Within LAK on r²SCAN geometries, a Zn atom (bonded to 4 O; 3.82 Å from the defect) at an O vacancy holding one H (charge +1; as H on metal; the missing O was bonded to 1 In, 1 Ga and 2 Zn; nearest metals Ga at 1.8 Å, Zn at 2.0 Å, In at 2.5 Å, Zn at 2.6 Å and Ga at 3.2 Å) in non-crystalline In–Ga–Zn oxide with [In]:[Ga]:[Zn] = 1:1:4 (remark: such values missed their lab check; a learned potential made the glass) is found to have a C_Q (e²qQ/h) of ⁶⁷Zn of -26.8 MHz.
A Zn atom (bonded to 4 O; 3.43 Å from the defect) at interstitial H (charge +1; as a hydroxyl; nearest metals Ga at 2.4 Å, In at 2.5 Å, Zn at 2.6 Å, Zn at 2.7 Å and In at 3.2 Å) in amorphous In-Ga-Zn oxide (In:Ga:Zn = 2:1:3) was studied in LAK on r²SCAN geometries (remark: such values missed their lab check; a learned potential made the glass; includes a lasting rearrangement of the glass), where its C_Q (e²qQ/h) of ⁶⁷Zn equals 24.8 MHz.